Calculated properties

crystal; symmetry; case; functional; result
MnFe₄Pd₂Ni; P4/mmm, no. 123; -; PBEsol+DMFT; "largest screened d-shell local moment in the paramagnetic phase 3.379 μ_B; largest instantaneous d-electron local moment 3.592 μ_B"
Fe5BGe2; I4/mcm; -; PBEsol+DMFT; "largest screened d-shell local moment in the paramagnetic phase 1.357 μ_B; largest instantaneous d-electron local moment 2.107 μ_B; mass enhancement m*/m 2.735"
AgAuNiSn; P3m1, no. 156; at 2.5 GPa; PBEsol+DMFT; "largest screened d-shell local moment in the paramagnetic phase 0.049 μ_B; largest instantaneous d-electron local moment 0.943 μ_B; mass enhancement m*/m 1.212"
RbAgRuCl₆; P312, no. 149; -; PBEsol+DMFT; "largest screened d-shell local moment in the paramagnetic phase 1.754 μ_B; largest instantaneous d-electron local moment 2.129 μ_B"